Compound; Symmetry; Functional; CBM effective mass [m₀]
C4H2F2N2O3; P2_12_12_1; r2SCAN+rVV10; 11.00